At the TPSS level, the Cd2SeTe (11-20) surface [P3m1] (4.4 Å thick layer) shows a CBM depth below vacuum of 3.37 eV.

According to r2SCAN+rVV10, magnesium on the lithium site (MgLi) in CsLiMoO4 [F-43m] (1 of 4 replaced) has a maximum spin magnetic moment on a single atom of 0.107 Bohr magnetons.

At the rev-vdW-DF2 level, GeSb2Se4 [R3m] shows a volume of 26.0 Å³/atom.

At the DFT (PBEsol) level, NiPt2Pd3Si3 [Amm2] shows a volume of 13.5 Å³/atom.

According to r2SCAN+D4, a nanosheet of In3TeSeS (remark: doubtful: it includes the strain energy of another functional's geometry) has an E_mix (reference: In3Se2S and In3Te2S sheets of the same type) of -2.298 meV/atom.

At the DFT (PBEsol) level, cobalt on the copper site (CoCu) in Cu3Sn [P6_3/mmc] (16.7% Co substitution) (remark: doubtful) shows a net μ_spin per cell of 0.424 Bohr magnetons and a maximum spin magnetic moment on a single atom of 0.416 Bohr magnetons.

According to r2SCAN+rVV10, graphite (C) [P6_3/mmc] has a cell length a of 2.455 Å, a length of lattice vector c of 6.697 Å, a density of 2.282 g/cm3, a mean nearest-neighbour distance of 1.418 Å and an avg. interlayer spacing of 3.348 Å. As measured, C (P63/mmc) has a = 2.46, c = 6.71 Å (graphite, pyrolytic graphite) and a density of 3.51 g/cm³ (lonsdaleite).

At the DFT-LDA level, the TaW5 (1 0 0) surface [P2/m] (10.9 Å thick layer) shows a work function of 4.41 eV.

At the PBE+D3(BJ) level, a neutral sulfur vacancy (VS) in HfZrSSe3 [P3m1] ((0001)-oriented, in-plane biaxial strain of +0.75%, supercell size 24 atoms) (remark: doubtful: the moment doesn't fit the electron count, so bands are partly filled on this k-mesh) shows a net μ_spin per cell of 1.008 Bohr magnetons and a maximum spin magnetic moment on a single atom of 0.127 Bohr magnetons.

According to r2SCAN meta-GGA, CdPb3S2Se2 [I4/mmm] (remark: doubtful: the cell and its end members may not have kept one structure) has a mixing energy relative to Pb2SSe and Cd2SSe in the P4/mmm structure of 26.34 meV/atom.

According to revPBE, a neutral tantalum vacancy (VTa) in perovskite KTaO3 (40-atom supercell) (remark: doubtful: the moment doesn't fit the electron count, so bands are partly filled on this k-mesh) has a net μ_spin per cell of 4.853 Bohr magnetons and a maximum spin magnetic moment on a single atom of 0.484 Bohr magnetons.

According to PET-OMat-S (machine-learned potential), Ti3Co3GeSi2 [P-62m] has an elastic tensor component C44 of 110.5 GPa, a Poisson's ratio (Voigt–Reuss–Hill average) of 0.283, a longitudinal wave speed cL in a polycrystal of 6.776 km s⁻¹, a transverse acoustic velocity vT in polycrystalline form of 3.727 km s⁻¹ and an elastic Debye temperature θD of 522.2 K.